## splitting of adsorbed SiHBr into adsorbed SiH and one bromine adatom on the silicon-terminated (10-11) plane of hexagonal MoSi2
r2SCAN+rVV10//rev-vdW-DF2 results
remark: the same calculation in rev-vdW-DF2 missed its lab check
activation barrier from the adsorbed reactant: 0.33 eV

## decomposition CHNH2* → CNH2* + H* over Si-terminated PtSi(011), indexed with b < a < c
optB88-vdW//rev-vdW-DF2 results
remark: the same calculation in rev-vdW-DF2 missed its lab check
activation barrier from the adsorbed reactant: 1.71 eV